DFT results

[HSE06] near-interface O vacancy in Si4O5N2/Si(001), 0.3 Å into the amorphous Si4O5N2 from interface 1, total charge 0, reaction: Si-Si + H2O → Si-OH + H-Si (remark: one path at one site in one model; an end point may not be fully relaxed; the path dips below its start; the path dips below its end; not checked against measurements): reaction energy (final less initial state) = -0.33 eV
[HSE06] V_O near the a-HfO2/a-InGaZn4O7 interface, 0.9 Å into the amorphous InGaZn4O7 from interface 2, total charge +2, reaction: H in the O vacancy + H on a nearby anion → the vacancy + H2 (remark: one path at one site in one model; the H2 is bound to the site; an end point may not be fully relaxed; the end is hardly a minimum; the path dips below its start; not checked against measurements): reaction energy (final less initial state) = 2.26 eV
[HSE06] O vacancy near the interface of SiO2 on the (0001) and (000-1) faces of 4H-SiC, 0.4 Å into the amorphous SiO2 from interface 2, the C face, (000-1), of 4H-SiC against SiO2, total charge +1, reaction: among the atoms of Si-H-C, a step that breaks C-H and forms C-Si and O-H (remark: one path at one site in one model; the products have a lower arrangement; not checked against measurements): reaction energy (final less initial state) = 1.27 eV
[r2SCAN+rVV10] Ga DB backed by three N atoms near the GaN(1-100)/Si3N4 interface, 0.7 Å into the GaN from interface 1, total charge 0, reaction: Ga• + H2 → Ga-H + H (remark: one path at one site in one model; the end was held apart, and is no minimum; not checked against measurements): reaction energy (final less initial state) = 1.08 eV
[RPBE] dangling bond of Si3≡Si• type near the Si(001)/Al2O3 interface, 0.9 Å into the Si from interface 1, the upper (001) face of Si against Al2O3, total charge 0, reaction: Si• + HF → Si-F + H (remark: one path at one site in one model; the start was held apart, and is no minimum; the released atom ends up bonded, not free; the path dips below its start; not checked against measurements): reaction energy (final less initial state) = 0.14 eV
[HISS] singly coordinated O bonded to one Hf near the a-HfO2/monolayer WSe2 interface, 1.2 Å into the amorphous HfO2 from interface 1, total charge 0, reaction: O-H + H′2 → O-H′ + HH′ (remark: one path at one site in one model; not checked against measurements): reaction energy (final less initial state) = 0.00 eV
[HSE06] a Si dangling bond (backed by two Si and one O) near the interface of HfO2/SiO2 on Si(001), 0.5 Å into the Si from interface 4, the lower (001) face of Si against SiO2, total charge 0, reaction: among the atoms of Si-H + HF, a step that breaks Si-H, O-H and Hf-F and forms Si-F, Hf-H and H-H (remark: one path at one site in one model; the start differs between HSE06 and r2SCAN; not checked against measurements): reaction energy (final less initial state) = 0.51 eV
[HISS] three-coordinated Si defect (2 × Si, 1 × O neighbors) near the interface of Si(001) with HfO2, 0.4 Å into the Si from interface 1, the upper (001) face of Si against HfO2, total charge 0, reaction: Si• + H2O → Si-OH + H (remark: one path at one site in one model; the released atom ends up bonded, not free; an end point may not be fully relaxed; the path dips below its start; not checked against measurements): reaction energy (final less initial state) = -0.26 eV
[HSE06] N dangling bond (backed by three Ga) near the interface of Al2O3 on GaN(0001), 1.1 Å into the GaN from interface 2, the N face, (000-1), of GaN against Al2O3, total charge +1, reaction: among the atoms of N-H + H on an anion, a step that breaks N-H and O-H and forms N-H, Al-O and O-H (remark: one path at one site in one model; the reactants have a lower arrangement; not checked against measurements): reaction energy (final less initial state) = -0.93 eV
[r2SCAN] intact Ga–O bond near the amorphous HfO2/amorphous InGa3Zn2O8 interface, 2.2 Å into the amorphous InGa3Zn2O8 from interface 1, total charge 0, reaction: Ga-O + HF → Ga-F + H-O (remark: one path at one site in one model; the bonds that change differ from those named; an end point may not be fully relaxed; the path dips below its start; the path dips below its end; the products have a lower arrangement; not checked against measurements): reaction energy (final less initial state) = 0.20 eV
[HISS] N dangling bond (back-bonded to two Si) near the nitrided SiO2/Si(110) interface, 0.3 Å into the amorphous SiO2 from interface 2, total charge +1, reaction: N-H + H in a bond of the channel → bare N + H2 (remark: one path at one site in one model; the atom ends bonded to another, not bare; not checked against measurements): reaction energy (final less initial state) = 0.67 eV
[r2SCAN+rVV10] Si• with Ge, O and Si back bonds near the interface of HfO2/SiO2 on Si0.75Ge0.25(001) coherently strained to Si, 0.6 Å into the Si0.75Ge0.25 from interface 1, the upper (001) face of Si0.75Ge0.25 against SiO2, total charge 0, reaction: among the atoms of Si-Cl + H2O, a step that breaks Si-Cl and O-H and forms Si-O, Hf-Cl and O-H (remark: one path at one site in one model; not checked against measurements): reaction energy (final less initial state) = -1.99 eV